DFT results

crystal & functional & ΔE$_{v}$ (film relative to the substrate) [eV] & ΔE$_{c}$ (film relative to the substrate) [eV] \\
\hline
InSe(0001) [P6$_{3}$/mmc]/MgBe$_{2}$N$_{2}$(0001) [P-3m1] heterointerface & r²SCAN+rVV10 with HSE06 band edges & -0.34 & -4.64 \\